Calculated properties

GGA-PBEsol predicts that NbMn (010) [Cmmm, No. 65] (thickness t = 8.9 Å) has an electronic density of states near the Fermi level (within about 0.2 eV) of 1.085 states/eV per atom, a spin polarisation of the electronic states near the Fermi level of -4.82 % and a largest local spin magnetic moment μ_spin of 1.533 μ_B.
GGA-PBEsol predicts that a neutral N vacancy (site 4 of 8) in InGaN2 [P3m1] (48-atom cell, from the pure elements) has an E_form of 1.58 eV.